r²SCAN+rVV10 gives Pd_Rh in intermetallic RhIn2 (P4/mmm, no. 123) (1 in 8) a N(E) within ~0.4 eV of EF of 0.458 states/eV per atom.

r2SCAN predicts that the (11-20) face of niobium copper selenide NbCuSe2 (P6_3mc, no. 186) (3.5 Å film) has a surface energy σ of 0.9 J/m2.

MS0 gives As_Se (site 2 of 4) in a sheet of WMo2Se4Te2 (1 in 12) (remark: doubtful) a work function Φ of 5.6 eV.

HISS predicts that the (010) face of iron bismuth fluoride FeBi2F8 (C2/m, no. 12) (11.0 Å film) (remark: doubtful: it includes the strain energy of another functional's geometry) has a surface energy σ of 0.4 J/m2.

OFR2 gives the barium nickel oxide BaNiO2 (P3_121, no. 152) a maximum local spin moment of 1.485 μ_B.

SCAN gives Ni_i (q = 0) in intermetallic LaNiBi (F-43m, no. 216) (24-atom cell) a calculated E_gap (HOMO-LUMO) of 0.000 eV.

MACE-MPA-0 (machine-learned potential) gives Zn_Ni (q = 0) in intermetallic YNi4Zn8 (C2/m, no. 12) (26-atom cell, from the pure elements) a defect formation enthalpy ΔHf of 0.3 eV.

vdW-DF-cx predicts that the (010) face of Bi2InO4F (C2/m, no. 12) (8.5 Å film) has a conduction band minimum below the vacuum level of 3.8 eV.

PBEsol gives the (10-10) face of indium nickel fluoride InNiF6 (R-3, no. 148) (5.8 Å film) a VBM depth below vacuum of 8.5 eV.

r2SCAN predicts that Cl substituting for Te (5-fold site) in Ge2SbTe4 (P-1) (1 in 20) has a N(E) within ~0.4 eV of EF of 0.315 states/eV per atom.

PET-OMat-S (machine-learned potential) predicts that the (110) face of beryllium hydride BeH2 (I-42d, no. 122) (13.9 Å film) has a surface energy σ of 0.9 J/m2.

r2SCAN gives the (10-10) face of intermetallic Mn5Ir (P-62m, no. 189) (7.6 Å film) (remark: doubtful: it includes the strain energy of another functional's geometry) a surface energy σ of 3.3 J/m2.

MACE-MPA-0 (machine-learned potential) gives intermetallic VPt8 (I4/mmm, no. 139) a formation energy from the elements of -0.3 eV/atom.

r2SCAN gives the (10-10) face of intermetallic MgSc2Pd3 (P-3m1, no. 164) (11.9 Å film) a work function Φ of 3.6 eV.

HSE06 predicts that the (100) face of Hg2SnSiAs4 (I-4, no. 82) (9.0 Å film) has a calculated direct band gap of 1.129 eV.

TASK predicts that the potassium rubidium cobalt fluoride KRbCoF6 (F-43m, no. 216) has a maximum local spin moment of 3.534 μ_B.

r2SCAN predicts that V_In (q = 0) (8-fold site) in intermetallic Mg7In2Ga (P3m1, no. 156) (40-atom cell) has a N(E) within ~0.4 eV of EF of 0.283 states/eV per atom.

mBEEF gives the (001) face of orthorhombic inverse perovskite Sr3SiO (14.1 Å film) a conduction band minimum below the vacuum level of 1.6 eV.

HSE06 predicts that intermetallic VW3Cr4 (P4/mmm, no. 123) has a calculated band gap of 0.0 eV.

HSE06+D3(BJ) predicts that W3S4TeSe (Imm2) has a calculated band gap of 0.6 eV.

rev-vdW-DF2 gives the cadmium mercury oxide Cd3HgO4 (Pmmm, no. 47) a N(E) within ~0.4 eV of EF of 0.202 states/eV per atom.

vdW-DF2 gives Sb substituting for Ge in Mg3IrGa3Ge2 (P31m) (1 in 6) (remark: doubtful: it includes the strain energy of another functional's geometry) a substitution energy E_sub of 0.0 eV.

optB88-vdW predicts that MgZr3Ir2NiAl2 (Amm2, no. 38) has a N(E) within ~0.4 eV of EF of 0.633 states/eV per atom.

HSE06 gives a neutral Cu vacancy (site 3 of 3) in Ti5Cu3Al2 (P3m1) (40-atom cell, from the pure elements) (remark: doubtful: it includes the strain energy of another functional's geometry) a defect formation enthalpy ΔHf of 1.3 eV.

HSE06 gives the (100) surface of TaNb2Mo5 (I4/mmm) (4.5 Å film) a calculated band gap of 0.0 eV.

optPBE-vdW predicts that La2C2N4ClF (Pm, no. 6) has a VRH shear modulus G of 31.83 GPa, a VRH Young's modulus of 83.70 GPa, an ω_max(Γ) of the simulation cell of 2041 cm^-1, a Poisson's ratio from the Hill-averaged bulk and shear moduli of 0.315, a speed of sound (longitudinal, polycrystalline) of 5.172 km s⁻¹ and a polycrystalline transverse sound velocity of 2.688 km s⁻¹.

r2SCAN gives Si_i (q = 0) in lanthanum zinc silicide LaZnSi (P6_3/mmc, no. 194) (36-atom cell) a N(E) within ~0.4 eV of EF of 0.462 states/eV per atom.

HISS+SOC gives the (100) face of barium zinc silicide BaZn2Si2 (I4/mmm, no. 139) (8.9 Å film) (remark: doubtful: it includes the strain energy of another functional's geometry) a surface energy σ of 0.8 J/m2.

r2SCAN predicts that Bi_Si (site 4 of 4) in titanium ruthenium nickel silicide Ti4RuNi3Si4 (Pm, no. 6) (1 in 8) has a N(E) within ~0.4 eV of EF of 0.624 states/eV per atom.

HSE06 gives Ag_Ti (site 2 of 3) in titanium tantalum aluminum carbide Ti3TaAl2C2 (P3m1, no. 156) (1 in 12) a N(E) within ~0.4 eV of EF of 0.375 states/eV per atom.

HSE12s predicts that the potassium cadmium bismuth chloride KCdBiCl6 (P312, no. 149) has a calculated direct band gap of 4.990 eV.

PBEsol predicts that the (100) surface of CoPd5 (Cmmm) (3.8 Å film) has a N(E) within ~0.2 eV of EF of 1.384 states/eV per atom, a degree of spin polarisation around EF of -52.98 % and a maximum local spin moment of 2.266 μ_B.